rVV10 run on gray As, silicon on a lattice site, site fraction 1/54 (remark: doubtful) finished: substitution energy = 0.30 eV